[GFN1-xTB (tight binding)] Al1 B1 Ga2 P4 (space group R3m), (11-20) in-plane biaxial strain of -1.5%: V/N = 19.3 Å³ per atom